First-principles data

| Compound | Symmetry | Case | Theory | Remark | Result |
|---|---|---|---|---|---|
| Co7PtSi16 | Fm-3m, no. 225 | single platinum impurity atom | r2SCAN meta-GGA | - | solution energy E_sol of the solute -1.43 eV; dopant ΔH_sol at saturation -0.02 eV; solute misfit volume ΔV 9.1 Å^3 |
| Mo7SiW24 | Fm-3m, no. 225 | single silicon impurity atom | r2SCAN meta-GGA | with the Si on W | solution energy E_sol of the solute 0.05 eV; dopant ΔH_sol at saturation 1.32 eV; solute misfit volume ΔV -3.4 Å^3; solute-vacancy binding energy 0.24 eV |